DFT results

C on O's site with added H near the interface of amorphous Al2O3 on amorphous InGaZnO4, 1.2 Å into the amorphous InGaZnO4 from interface 1 by HISS (remark: one site in one model; the glass itself may hold the carrier; the passivant doesn't stay bonded at the defect; includes a wider rearrangement of the stack; an unsure charge correction; its depth differs with its charge; the same calculation in HSE06 missed its lab check) -> (+7/+5) charge transition level above the a-InGaZnO4 VBM 2.67 eV
oxygen vacancy near the a-SiO2/a-InGaZnO4 interface, 0.8 angstroms inside the InGaZnO4 (amorphous) from interface 1 by hybrid DFT (HSE06) (remark: one site in one model; one charge is only metastable; the glass itself may hold the carrier; includes a wider rearrangement of the stack; an unsure charge correction; a lower structure may be missing; this method missed its lab check) -> (+2/0) charge transition level above the a-InGaZnO4 VBM 3.23 eV
an O vacancy with added H near the interface of amorphous HfO2 on amorphous InGaZnO4, 2.0 Å into the amorphous InGaZnO4 from interface 2 by TASK (remark: one site in one model; the glass itself may hold the carrier; the passivant doesn't stay bonded at the defect; includes a wider rearrangement of the stack; its depth differs with its charge; the same calculation in HSE06 missed its lab check) -> (+3/+1) charge transition level above the a-InGaZnO4 VBM 2.05 eV